amorphous Al2O3 with 7.2 OH/nm², reaction O-[C4H12NSi]* + Mo(NMe2)4 → O-Mo(NMe2)3* + [C4H12NSi]NMe2 (Mo(NMe2)4 = tetrakis(dimethylamido)molybdenum) at a full inhibitor layer of bis(dimethylamino)dimethylsilane (bound by SiMe2(NMe2)2 + H* → SiC4H12N* + C2H7N; 1.8 per nm²), less one molecule per cell,, 1.11 nm² supercell, gas pressure 10 Pa
functional: transition-state theory on HSE06-D3(BJ)//r²SCAN+rVV10
remark: not checked against measurements; from a constrained structure, not a true saddle; its electronic state is in doubt; one patch of a glass that a learned potential made; the slab has a lower form; the true top may be higher; with estimated vibrations
log10(net TOF / s⁻¹) at 150 °C, without competing reactions: -20.2
log10(net TOF / s⁻¹) at 250 °C, without competing reactions: -17.4
log10(net TOF / s⁻¹) at 350 °C, without competing reactions: -15.5

amorphous SiO2 with 4.1 OH/nm², reaction OH* + pyrrole → NC4H4* + H2O, 1.45 nm² supercell, gas pressure 10 Pa
functional: transition-state theory on ωB97M-V//r²SCAN+rVV10
remark: r2SCAN+rVV10 missed its lab check on sticking probabilities; an approximate top, which may be no true saddle; one patch of a glass that a learned potential made; the adsorbed and transition states count from slightly different forms of the surface; the slab has a lower form
log10(net TOF / s⁻¹) at 150 °C, without competing reactions: -10.7
log10(net TOF / s⁻¹) at 250 °C, without competing reactions: -8.7
log10(net TOF / s⁻¹) at 350 °C, without competing reactions: -7.4
log10(net TOF / s⁻¹) at 450 °C, without competing reactions: -6.4